Calculated properties

| Compound | Space group | System | Method | Result |
|---|---|---|---|---|
| Ti₇WSn₂C₄P₂ | P3m1, trigonal | middle one of the dopant pairs | r2SCAN | unit-cell edge length a 6.345 angstrom; unit-cell parameter c 12.53 angstrom; minimum distance between the two tungsten atoms 4.260 angstrom |
| Hf₅N₂ | P1̄, triclinic | - | r2SCAN | unit-cell edge length a 5.504 angstrom; b-axis length 6.095 angstrom; unit-cell parameter c 7.614 angstrom |
| Ag₂Cu₄O₇F | P1, triclinic | close dopant pair | r2SCAN | unit-cell edge length a 6.283 angstrom; b-axis length 6.377 angstrom; unit-cell parameter c 7.861 angstrom; minimum distance between the two fluorine atoms 2.528 angstrom |
| Sr₃Ti₂AlO₉ | P3̄m1, trigonal | - | r2SCAN | unit-cell edge length a 5.473 angstrom; unit-cell parameter c 6.706 angstrom |